crystal & symmetry & case & theory & remark & result & expt. \\
\hline
tetragonal SnPbSe2 & #129 & (001) surface plane, film thickness 12.1 Å & mBEEF & - & valence band maximum below the vacuum level 4.0 eV & - \\
rhombohedral manganese fluorotitanate & #148 & neutral Ti vacancy, relative to the pure elements, supercell of 32 atoms & r²SCAN+rVV10 & doubtful: it includes the strain energy of another functional's geometry & energy of formation 12.3 eV & - \\
rock-salt zinc monoxide & - & Ru atom occupying a Zn lattice site, substituted fraction x = 1/27 & hybrid DFT (HSE06) & - & calculated width of the largest electronic gap close to E_F 1.780 eV; calculated ε(lowest unoccupied) − ε(highest occupied) 0.988 eV & undoped ZnO (P63mc): band gap = 3.37 eV (300 K) \\
monoclinic AlCsSe2 & #15 & (001) surface plane, film thickness 5.5 Å & HSEsol & - & EA 2.0 eV & - \\